Simulation summary

Formula & Space group & System & Theory & Remark & net spin magnetic moment per cell [Bohr magnetons] & Maximum atom-resolved spin moment [Bohr magnetons] \\
\hline
YSc$_{4}$N$_{5}$ & C2/m, No. 12 & point defect $\mathrm{C_{N}}$ (next to 6 Sc), site fraction 1/15 & DFT (PBE) & doubtful & 0.103 & 0.032 \\